First-principles data

Formula & Symmetry & Case & Method & Remark & Result \\
\hline
Al4P3As & Pm & neutral As vacancy (site 1 of 2), 32-atom cell & PBEsol & - & mean outward shift of the defect site's first shell of neighbours -0.270 Å; largest shift of a host atom 0.384 Å \\
NiN2O6 & Pa-3 & neutral O vacancy, 36-atom cell & PBE & - & mean outward shift of the defect site's first shell of neighbours -0.056 Å; largest shift of a host atom 0.151 Å \\
ordered Mg0.5Zn0.5O & P-4m2, No. 115 & neutral antisite magnesium on the zinc sublattice (Mg(Zn)), 64 atoms/cell & PBE & - & mean outward shift of the defect site's first shell of neighbours -0.017 Å; largest shift of a host atom 0.019 Å \\
Ti9WGe6 & Amm2 & neutral W-on-Ti antisite (site 4 of 4), 32-atom cell & PBE & - & mean outward shift of the defect site's first shell of neighbours 0.008 Å; largest shift of a host atom 0.122 Å \\
Si3C & P-4m2, No. 115 & neutral vacant carbon site (Va(C)), 32 atoms/cell & PBE & - & mean outward shift of the defect site's first shell of neighbours -0.071 Å; largest shift of a host atom 0.329 Å \\
Ta2W2MoN5 & P3m1 & neutral N vacancy (site 4 of 5), 40-atom cell & PBEsol & - & mean outward shift of the defect site's first shell of neighbours -0.009 Å; largest shift of a host atom 0.117 Å \\
Li4Na2HgPb & P4/mmm & neutral Na-on-Pb antisite, 32-atom cell & r2SCAN & - & mean outward shift of the defect site's first shell of neighbours 0.229 Å; largest shift of a host atom 0.237 Å \\
Sc5InN6 & P2/m, No. 10 & neutral vacant nitrogen site (Va(N)) (site 4 of 4), 24 atoms/cell & PBEsol & - & mean outward shift of the defect site's first shell of neighbours 0.071 Å; largest shift of a host atom 0.076 Å \\
SnSiGe2 & R3m & neutral Ge vacancy (next to 1 Si and 3 Sn), 28-atom cell & PBEsol & - & mean outward shift of the defect site's first shell of neighbours -0.453 Å; largest shift of a host atom 0.527 Å \\
ordered BeGe0.5Si0.5As2 & I-4, No. 82 & neutral vacant silicon site (Va(Si)), 40 atoms/cell & PBEsol & - & mean outward shift of the defect site's first shell of neighbours -0.232 Å; largest shift of a host atom 0.236 Å \\
MoGeSi & I4mm & neutral Mo vacancy, 27-atom cell & PBEsol & - & mean outward shift of the defect site's first shell of neighbours -0.019 Å; largest shift of a host atom 0.098 Å \\
Ni20B6Sn3 & Fm-3m, No. 225 & neutral vacant nickel site (Va(Ni)) (3-fold site), 29 atoms/cell & r2SCAN & doubtful: the result may have an error that comes from the set-up or the analysis & mean outward shift of the defect site's first shell of neighbours 0.066 Å \\
GeSi2 & C2/m & neutral Ge vacancy, 36-atom cell & PBE & - & mean outward shift of the defect site's first shell of neighbours -0.157 Å; largest shift of a host atom 0.180 Å \\
LiCo2O4 & P2/m, No. 10 & neutral vacant cobalt site (Va(Co)) (site 1 of 2), 28 atoms/cell & PBE & - & mean outward shift of the defect site's first shell of neighbours 0.198 Å; largest shift of a host atom 0.229 Å \\
Mg3As2 & P42/nmc, No. 137 & neutral vacant arsenic site (Va(As)) (site 1 of 3), 40 atoms/cell & PBEsol & - & mean outward shift of the defect site's first shell of neighbours -0.082 Å; largest shift of a host atom 0.262 Å \\
TiNbCN & R3m, No. 160 & neutral antisite titanium on the niobium sublattice (Ti(Nb)), 28 atoms/cell & PBEsol & - & mean outward shift of the defect site's first shell of neighbours -0.033 Å; largest shift of a host atom 0.035 Å \\
TiNiCd & P-62m, No. 189 & neutral vacant titanium site (Va(Ti)), 27 atoms/cell & PBEsol & - & mean outward shift of the defect site's first shell of neighbours -0.014 Å; largest shift of a host atom 0.136 Å \\
Ti3Co3Ge2Si & P3 & neutral Co vacancy, 27-atom cell & PBEsol & - & mean outward shift of the defect site's first shell of neighbours -0.061 Å; largest shift of a host atom 0.208 Å \\
FeSi-type CoGe & - & neutral vacant germanium site (Va(Ge)), 32 atoms/cell & PBEsol & - & mean outward shift of the defect site's first shell of neighbours -0.033 Å; largest shift of a host atom 0.142 Å \\
InSb3Te6 & Cm & neutral Sb vacancy (site 3 of 3), 30-atom cell & r²SCAN+D3(BJ) & - & mean outward shift of the defect site's first shell of neighbours -0.010 Å; largest shift of a host atom 0.207 Å \\
α-Ga4GeO8 & C2/m, No. 12 & neutral vacant oxygen site (Va(O)) (next to 1 Ga and 2 Ge), 26 atoms/cell & PBE & - & mean outward shift of the defect site's first shell of neighbours -0.104 Å; largest shift of a host atom 0.369 Å \\
ordered Ge0.5Si2.5N4 & Pm, No. 6 & neutral vacant nitrogen site (Va(N)) (site 3 of 8), 28 atoms/cell & r2SCAN & - & mean outward shift of the defect site's first shell of neighbours -0.071 Å; largest shift of a host atom 0.137 Å \\
epsilon-Ti2N & P42/mnm, No. 136 & neutral vacant titanium site (Va(Ti)), 24 atoms/cell & PBE & - & mean outward shift of the defect site's first shell of neighbours 0.026 Å; largest shift of a host atom 0.110 Å \\
InGa2Sb3 & P1, No. 1 & neutral antisite indium on the gallium sublattice (In(Ga)) (site 2 of 4), 24 atoms/cell & PBEsol & - & mean outward shift of the defect site's first shell of neighbours 0.112 Å; largest shift of a host atom 0.135 Å \\